Calculated properties

compound	space group	system	functional	remark	result
Mg₂Ru₂P	P4/mbm	-	HSE	-	calculated band gap Eg 0.00 eV
W₅Mo₃	Pm	-	MACE-MPA-0 (machine-learned potential)	-	shear modulus (VRH average) 64.59 GPa; polycrystalline Young's modulus (Hill) 179.4 GPa; VRH Poisson's ratio 0.388; longitudinal acoustic velocity (polycrystalline average) 4.768 km s⁻¹; aggregate shear-wave velocity VS 2.037 km s⁻¹; Debye temperature from elastic constants 271.5 K
Sr₂MgNSb	P4/mmm	-	PET-OMAD-S (machine-learned potential)	doubtful: the cell and its end members may not have kept one structure	alloy formation enthalpy from the Pm3̄m parent compounds Sr₃NSb and Mg₃NSb 18.00 meV per atom
Ag₂HgGeS₄	I4̄2m	-3% (001) biaxial strain	LDA	without LO-TO splitting	maximum zone-center phonon frequency (no LO-TO splitting) 384 cm-1
Hg₂AgInSe₄	I4̄2m	-	LAK	-	E_form -0.34 eV per atom
TiMo₂Ru	Immm	-	HSE	-	near-Fermi-level density of states (DOS, window half-width ≈ 0.2 eV) 0.479 states/eV per atom; average Fermi velocity 6.938 10⁵ m/s
TaPd₃	Pmmn	-	EAM (force field)	-	minimum optical phonon frequency ω_min at the Γ point (imaginary modes negative) 11.06 cm-1
Ga₃BN₂P₂	P4̄m2	-	HSE	-	E_form -0.33 eV per atom
MgTi₂Sn	P4/mmm	-	GGA-PBEsol	-	calculated band gap Eg 0.00 eV
Sc2PbSnO6	R3	+2% biaxial strain in the (0001) plane	r²SCAN	-	energy difference ΔE with respect to the unstrained lattice 9.875 meV per atom; average in-plane stress (σxx + σyy)/2 (tensile > 0) 5.995 GPa
BaCuSn	P6₃/mmc	-	MACE-MPA-0 (machine-learned potential)	-	minimum optical phonon frequency ω_min at the Γ point (imaginary modes negative) 49.71 cm-1
Hg4SSeTe2	I-42m	-1.2% uniaxial strain along [110]	Stillinger-Weber (force field)	without LO-TO splitting	maximum zone-center phonon frequency (no LO-TO splitting) 326 cm-1